Computed values

With RPBE + transition-state theory with r2SCAN vibrations, we obtain for CoSi2 (space group Fm-3m) (stoichiometric crystal) (remark: the same calculation in r2SCAN missed its lab check on diffusion in compounds; the vibrations may not be converged with the k-points; a lower path may exist) a log10 of the net-transport (not tracer) diffusivity of Co in cm²/s at 100 °C of -42.2, a log10 of the net-transport (not tracer) diffusivity of Co in cm²/s at 300 °C of -28.5 and a log10 of the net-transport (not tracer) diffusivity of Co in cm²/s at 400 °C of -24.6.
With ωB97M-V/SMD//B3LYP-D4 with 12 explicit outer waters and a learned potential's vibrations, we obtain for the aqueous conversion of [Ta(C3H7NO2)(OH)5] (octahedral, singlet, ligand bound by 1 carboxyl O, protonated at amine N) to [Ta(C3H6NO2)(OH)4] (octahedral, singlet, ligand bound by 1 amine N and 1 carboxyl O) (balanced by liquid water; ligand, in any protonation state: β-alaninate) (remark: not checked against measurements; unsure by about 10 kJ/mol) a standard Gibbs energy change at 25 °C of 22.0 kJ/mol.
With r2SCAN + harmonic transition-state theory, we obtain for an O vacancy near the interface of La-doped HfO2/SiO2 on Si(001) (0.2 Å into the amorphous HfO2 from interface 2, the first interface of SiO2 with HfO2, total charge +1, reaction: H in the O vacancy → the vacancy + H on a nearby anion) (remark: one path at one site in one model; only H's modes are counted; no tunnelling; not checked against measurements) a kinetic isotope effect on the forward rate, hydrogen over deuterium (at 125 °C) of 2.3 and a kinetic isotope effect on the forward rate, hydrogen over deuterium (at 400 °C) of 1.8.
Calculations on the aqueous cleavage of the Si-O bond of SiF2-O in the ring SiF2O(SiH2O)4 (a cluster model of SiO2) by HF (1 M etchant, 3 more waters treated explicitly, associative channel) with LC-ωPBE-D3(BJ)/SMD//B3LYP-D4 (remark: this method missed its lab check) yield a Gibbs energy of the reactant complex relative to the separated reactants (25 °C) of 26.8 kJ/mol, a Gibbs energy of the first transition state relative to the separated reactants (Si-F forms and H transfer, 25 °C) of 39.0 kJ/mol, a Gibbs energy of the intermediate relative to the separated reactants (adduct, 25 °C) of 19.0 kJ/mol, a Gibbs energy of the second transition state relative to the separated reactants (Si-O breaks and H transfer, 25 °C) of 48.8 kJ/mol and a Gibbs energy of the product complex relative to the separated reactants (25 °C) of 29.1 kJ/mol.
With rev-vdW-DF2//r2SCAN+rVV10, we obtain for the reaction N-H* + TiBr4 → N-TiBr3* + HBr on amorphous Si3N4 with 4.3 NH2 and 4.3 NH per nm² (1.16 nm² cell) (remark: not checked against measurements; its edge-sharing tetrahedra may be unusually reactive; one patch of a glass that a learned potential made; the adsorbed by-product has given its proton to another atom; the slab has a lower form) a reaction energy (from the separated reactants to the adsorbed products) of -0.97 eV and a desorption energy of the gaseous product of 0.72 eV.
Calculations on an O atom (neighbours Zn at 1.90 Å (which has 5 O), Zn at 1.95 Å (4 O), Ga at 2.03 Å (6 O), In at 2.14 Å (6 O); 2.55 Å from the defect) at interstitial H (charge -1; as H on metal; nearest metals In at 1.8 Å, Zn at 2.0 Å, Zn at 2.5 Å, Ga at 3.2 Å and Zn at 3.2 Å) in amorphous InGaZnO4 cooled from the melt at 270 K/ps with DFT (r2SCAN) (remark: such values missed their lab check; a learned potential made the glass; usually not the lowest form at this charge; includes a lasting rearrangement of the glass) yield a quadrupole coupling C_Q of ¹⁷O of -2.76 MHz and a field-gradient asymmetry η of 0.38.
With HSE06 at r2SCAN's lattice, we obtain for a N–Hf defect pair (N_i–Hf_Al) in w-AlN (charge -2, Cs symmetry, local vibrational mode: the 3rd highest of 3, mostly of atoms other than the defect's N) a harmonic wavenumber (72-site cell, one k-point) of 1025 cm-1.
Calculations on RuO4 adsorbed on dried a-SiO2 with strained, exposed Si sites and 1.4 free OH/nm² (A = 1.45 nm², P = 10 Pa) with transition-state theory on rev-vdW-DF2//r2SCAN+rVV10 (remark: not checked against measurements; one patch of a glass that a learned potential made; the slab has a lower form) yield a log10 of the equilibrium fractional coverage by the intact molecule, ignoring reactions (250 °C) of -7.3.
Calculations on the reaction Mo(CO)6 → Mo(CO)5* + CO* at a full inhibitor layer of benzenethiol (bound by PhSH → C6H5* + S* + ½ H2; 2.0 per nm²) on clean (110) facet of W (A = 1.48 nm², P = 10 Pa) with transition-state theory on optB88-vdW//r2SCAN+rVV10 (remark: not checked against measurements; with estimated vibrations) yield a log10 of the net rate per site in s⁻¹, ignoring competing reactions (150 °C) of -8.5, a log10 of the net rate per site in s⁻¹, ignoring competing reactions (250 °C) of -7.4 and a log10 of the net rate per site in s⁻¹, ignoring competing reactions (350 °C) of -6.6.
Calculations on the Li–Ni pair (neutral atoms, isolated) (lowest-energy spin-unrestricted solution found) with scalar-relativistic r2SCAN yield an expectation value of S² (0.07 Å apart) of 0.76, an expectation value of S² (0.1 Å apart) of 0.76, an expectation value of S² (0.125 Å apart) of 0.76, an expectation value of S² (0.15 Å apart) of 0.76, an expectation value of S² (0.2 Å apart) of 0.76 and an expectation value of S² (0.25 Å apart) of 0.75.
Calculations on wurtzite Al0.67Sc0.33N with substitutional Hf (2.08% of cations) and substitutional C (2.08% of anions) (no applied stress, one SQS realization with cell contents Al31Sc16HfCN47) with DFT (PBEsol) yield a longitudinal sound speed along c at open circuit of 8.15 km/s.
With r2SCAN+rVV10, we obtain for the reaction O-H* + Zr(NMe2)4 → O-Zr(NMe2)3* + HNMe2 (Zr(NMe2)4 = tetrakis(dimethylamido)zirconium) at a full inhibitor layer of acetic acid (bound by AcOH + OH* → C2H3O2* + H2O; 4.5 per nm²), less one molecule per cell, on hydroxylated monoclinic ZrO2(-111), with 4.5 bridging OH per nm² (1.33 nm² cell) (remark: not checked against measurements; an unconfirmed saddle) a transition-state energy (relative to the separated reactants) of -1.10 eV, an activation barrier (from the adsorbed state) of 0.03 eV and a shift of the transition-state energy by the inhibitor (inhibited less uninhibited surface, each at its best site) of 1.48 eV.
Calculations on dissociative electron ionisation of an isolated FeOCl molecule giving neutral FeO, Cl⁺ and 2 outgoing electrons with PBE0-D3(BJ)//ωB97X-D3(BJ) (remark: not checked against measurements; a ground state's spin is unsure) yield a thermochemical threshold energy at 0 K of 16.96 eV.
With rev-vdW-DF2, we obtain for the (211) RuSi surface (space group #221) (remark: not checked against measurements) a surface energy of 2.16 J/m2.
Calculations on Zr on the B site (Zr_B) in cubic BAs (space group #216) with hybrid DFT (HSE06) yield a distance from the Zr atom to its nearest neighbour, As (charge +1) of 2.40 Å, a displacement of the Zr atom from the lattice site (charge +1) of 1.04 Å, a distance from the Zr atom to its nearest neighbour, As (charge 0) of 2.41 Å and a displacement of the Zr atom from the lattice site (charge 0) of 1.28 Å.
With r2SCAN on HSE06 geometries, we obtain for a H interstitial (H_i) in rutile (TiO2) (charge 0, spin 1/2, about C1 symmetry, nucleus: O with 3 Ti at 1.88 to 2.02 Å, 2.02 Å from the atom with the most spin) a net spin on the atom (in its Voronoi cell) of 0.011 electrons.
With ωB97X-D3(BJ), we obtain for gaseous SiMe2F(NHSiMe3)⁺ (doublet, cation of: fluorodimethyl(trimethylsilylamino)silane) a zero-point energy of 5.570 eV.
With r2SCAN+rVV10, we obtain for the reaction Ba(acac)2* → Ba vacancy + Ba(acac)2(g) at a top Ba atom (originally bonded to 7 F) on (111) surface of BaF2 (1.48 nm² slab cell) (remark: not checked against measurements) a desorption energy of the etch product of 5.14 eV.
Calculations on removal of a neutral SiH3O fragment from (SiH3)2O⁺ in vacuum to leave SiH3⁺ with ωB97M-V//ωB97X-D3(BJ) (remark: not checked against measurements) yield a dissociation energy at 0 K of 2.83 eV.
Calculations on near-interface Si dangling bond (back bonds: 2 N, 1 O) in Si4O5N2 on Si(001) (1.9 Å into the amorphous Si4O5N2 from interface 1, total charge +1, reaction: Si-H + H on an anion → bare Si + H2) with HISS + transition-state theory with a kT/h prefactor (remark: one path at one site in one model; the bonds that change differ from those named; not checked against measurements) yield a log10 of the zero-point-corrected reverse rate per second (at 125 °C) of -2.8 and a log10 of the zero-point-corrected reverse rate per second (at 400 °C) of 3.9.
With RPBE-D3//r2SCAN+rVV10, we obtain for iPrOH adsorbed on Si(100)-(2×1), with one Cl on each dimer atom (not dissociated, surface concentration 0.85E14 cm-2) (remark: not checked against measurements) an adsorption energy (negative if bound) of -0.25 eV.
With rev-vdW-DF2//r2SCAN+rVV10, we obtain for the reaction Ru(EtCp)(dmpd) → C14H19Ru* + H* (by C-H scission; Ru(EtCp)(dmpd) = (2,4-dimethylpentadienyl)(ethylcyclopentadienyl)ruthenium) on clean (110) facet of Mo (in-plane cell area 1.12 nm²) (remark: r2SCAN+rVV10 missed its lab check on barriers; a lower path may exist; crowded by its periodic images; the adsorbed molecule has a nearly broken bond) an activation barrier (from the adsorbed state) of 0.72 eV.
With hybrid DFT (HSE06), we obtain for N on O's site next to Si on Hf's site in HfO2 (space group Pca21) (in its lowest form at each charge) (remark: not checked against measurements) a change in formation energy at a hydrostatic volume change of -1.5% (charge +1, Fermi level at the valence band top) of 38 meV, a change in formation energy at a hydrostatic volume change of +1.5% (charge +1, Fermi level at the valence band top) of -58 meV, a change in formation energy at -2% biaxial strain in the (001) plane (charge +1, Fermi level at the valence band top) of -64 meV, a change in formation energy at -1% strain under uniaxial stress along [100] (charge +1, Fermi level at the valence band top) of 17 meV and a change in formation energy at +1% strain under uniaxial stress along [100] (charge +1, Fermi level at the valence band top) of -30 meV.
Calculations on Al at the (21-31) TB in hcp Ru (Ru substitutional site, 1.3 Å off the boundary plane, 1 solute/0.93 nm²) with DFT (r2SCAN) (remark: this method missed its lab check) yield a segregation energy from a substitutional site in bulk Ru (negative if bound) of -0.55 eV.
Calculations on Ti(CH3)Cl3(ads) → TiCl3(ads) + CH3(ads) on mixed-terminated (N/Ti) TiN(100) with harmonic transition-state theory on optB88-vdW//rev-vdW-DF2 (remark: the same calculation in rev-vdW-DF2 missed its lab check on barriers) yield a log10 of the forward rate constant in s⁻¹ (200 °C) of -2.2, a log10 of the forward rate constant in s⁻¹ (300 °C) of 0.6, a log10 of the forward rate constant in s⁻¹ (400 °C) of 2.5, a log10 of the backward rate constant in s⁻¹ (300 °C, per site at unit coverages) of 7.2 and a log10 of the reaction probability per collision from the gas (300 °C) of 0.0.
Calculations on non-polar orthorhombic (Pbcn) HfO2 with Zr on 50% of the cation sites, with the dopants filling adjacent cation planes in turn, normal to the polar phase's a axis (no external stress, supercell composition Hf16Zr16O64) with r2SCAN+rVV10 yield an effective coordination number of Zr of 5.8, a mean bond length of Zr of 2.093 Å, an effective coordination number of Hf of 5.8, a mean bond length of Hf of 2.084 Å, an effective coordination number of O of 2.9 and a mean bond length of O of 2.088 Å.
Calculations on the reaction SiClOC(CH3)(CHC(CH3)(O))* → acac* + SiCl* on Ni/Si-terminated NiSi(010) (axes b < a < c) (acac: acetylacetonate) with harmonic transition-state theory on r2SCAN+rVV10//rev-vdW-DF2 (remark: the same calculation in rev-vdW-DF2 missed its lab check on barriers) yield a log10 of the forward rate constant in s⁻¹ (200 °C) of 8.5, a log10 of the forward rate constant in s⁻¹ (300 °C) of 9.4, a log10 of the forward rate constant in s⁻¹ (400 °C) of 10.0 and a log10 of the backward rate constant in s⁻¹ (300 °C, per site at unit coverages) of 6.0.
Calculations on the Cl_O substitution in the TiN(001)/amorphous HfO2/TiN(001) sandwich containing 5.2 extra O per nm² (distance to the outermost electrode plane 2.3 Å, interface 1, neighbours: 1 Hf, 1 Ti, sheet density 8.6×10¹³ cm⁻²) with DFT (PBEsol) (remark: one site in one model) yield a number of Bader electrons that the electrode gains from the defect of 0.33 and a Bader charge of the Cl atom of -0.66 e.
With PBE0-D3(BJ)//ωB97X-D3(BJ), we obtain for the gas-phase ion-pair formation e⁻ + SiMe3(NHSiMe3) → SiMe2(NHSiMe3)⁺ + CH3⁻ + e⁻ (remark: not checked against measurements) a thermochemical threshold energy at 0 K of 9.30 eV.
With RPBE on rescaled rev-vdW-DF2 geometries, we obtain for Br-doped Rh(111) (one substitutional dopant, site 2.2 Å below the surface) (remark: the same calculation in rev-vdW-DF2 missed its lab check on pure metals) a substitution energy (Br taken from gaseous HBr minus ½ H2, Rh returned to solid Rh) of 3.52 eV and a segregation energy (from the like site 4.3 Å deep, negative if this site is favored) of -0.16 eV.
With r2SCAN+rVV10, we obtain for Lu-doped antipolar orthorhombic Pbca Hf0.5Zr0.5O2 with 6.25% Lu on the cation sites and 1.56% charge-compensating O vacancies on the O sites (no applied stress, one SQS realization with cell contents Hf15Zr15Lu2O63) an effective coordination number of Lu of 6.4, a mean bond length of Lu of 2.217 Å, an effective coordination number of Hf of 6.8, a mean bond length of Hf of 2.133 Å, an effective coordination number of Zr of 6.7 and a mean bond length of Zr of 2.145 Å.
Calculations on ferroelectric Pca21-phase Hf0.5Zr0.5O2 with uncompensated V_O (1.56% of O sites) (no applied stress, one quasirandom Hf16Zr16O63 supercell, single-domain homogeneous reversal by way of the T phase (P4_2/nmc)) with DFT-LDA (remark: the same calculation in r2SCAN+rVV10 missed its lab check; real films switch at far lower fields) yield an intrinsic coercive field from the path's steepest slope (forward) of 14.6 MV/cm and an intrinsic coercive field from the path's steepest slope (backward) of 14.4 MV/cm.